Calculated properties

optB88-vdW run on tetragonal Ga2AlBN4 (P-42m, #111), Ge-for-B substitution, substituted fraction x = 1/4 (remark: doubtful: it includes the strain energy of another functional's geometry) finished: substitution energy = 2.80 eV
DFT-HSE06 run on monoclinic TaNbO5 (P2/m, #10), neutral Ta antisite on the Nb site, 28-atom supercell, referenced to the pure elements (remark: doubtful: it includes the strain energy of another functional's geometry) finished: E_form = -0.77 eV
DFT-r2SCAN run on monoclinic indium orthovanadate (C2/m, #12), Ir-for-vanadium substitution (site 1 of 2), substituted fraction x = 1/4 finished: computed maximum bandgap in the neighbourhood of the Fermi energy = 1.242 eV, computed energy gap between occupied and unoccupied states = 1.242 eV
DFT (LDA) run on monoclinic CaO2 (calcium dioxide) (C2/c, #15), (010) surface plane, 8.9 Å thick film finished: ionisation energy = 3.73 eV
DFT-PBEsol run on tetragonal ScPd5Zn4 (P4/mmm, #123), (110) surface plane, 6.7 Å thick film finished: specific surface energy = 1.28 J m-2
DFT-HSE06 run on tetragonal Li2CaHfF8 (I-4, #82), Pb-for-Li substitution (site 2 of 2), substituted fraction x = 1/4 finished: substitution energy = 5.84 eV
DFT-PBEsol run on tetragonal Sr5Ge3 (I4/mcm, #140), Ga-for-Ge substitution (8-fold site), substituted fraction x = 1/12 (remark: doubtful: it relaxed to a cell whose proportions differ from the given one's by over 8%) finished: substitution energy = 0.88 eV
DFT-PBEsol run on Mg2RuIn (P63/mmc), (0001) surface, 4.2 Å film (remark: doubtful) finished: electronic density of states near the Fermi level (within about 0.2 eV) = 0.763 states/eV per atom
DFT-r2SCAN run on monoclinic WIr3Co2 (C2/m, #12), (110) surface plane, 5.1 Å thick film finished: ⟨d_NN⟩ = 2.487 angstrom, distance between the top and bottom atomic planes of the slab = 3.962 angstrom, separation of the closest pair of atoms = 2.425 angstrom
DFT-PBEsol run on Y2PdGa7 (C222) (remark: doubtful: it relaxed to a cell whose proportions differ from the given one's by over 8%) finished: electronic density of states near the Fermi level (within about 0.4 eV) = 0.315 states/eV per atom
DFT-r2SCAN run on SrTl3 (Pm-3m), (111) surface, 11.3 Å film (remark: doubtful: the cells may differ in a second way, such as a distortion that only some of them made, so their differences needn't come from the stated change) finished: ⟨d_NN⟩ = 3.418 angstrom, distance between the top and bottom atomic planes of the slab = 8.761 angstrom, separation of the closest pair of atoms = 3.365 angstrom
optB88-vdW run on mitrofanovite Pt3Te4 (R-3m, #166), Sc-for-Pt substitution (next to 3 Pt and 3 Te), substituted fraction x = 1/12 finished: electronic density of states near the Fermi level (within about 0.4 eV) = 0.408 states/eV per atom
DFT-r2SCAN run on tetragonal Au8AgZn5 (I-4, #82), In-for-Zn substitution (site 1 of 2), substituted fraction x = 1/10 finished: electronic density of states near the Fermi level (within about 0.4 eV) = 0.267 states/eV per atom
DFT-PBEsol run on hexagonal RhAl2 (P-62m, #189), Pd-for-Rh substitution (site 1 of 2), doped with 16.7% palladium finished: electronic density of states near the Fermi level (within about 0.4 eV) = 0.291 states/eV per atom
DFT-r2SCAN run on trigonal NbW4AlN6 (P3m1, #156) finished: electronic density of states near the Fermi level (within about 0.4 eV) = 0.580 states/eV per atom
PBEsol+D3 run on tetragonal BaMgBiF (P4/nmm, #129), (100) surface plane, 11.6 Å thick film finished: E_vac − E_CBM = 2.13 eV